Crystal & Symmetry & Method & Result \\
\hline
Th6Mn23-type Fe$_{23}$Zr$_{6}$ & - & r2SCAN & log moment slope with log volume 0.82; hydrostatic bulk modulus 147 GPa \\
C$_{17}$H$_{13}$N$_{3}$OS & P2$_{1}$/m & r2SCAN+rVV10 & distance to the next valence band 0.47 eV \\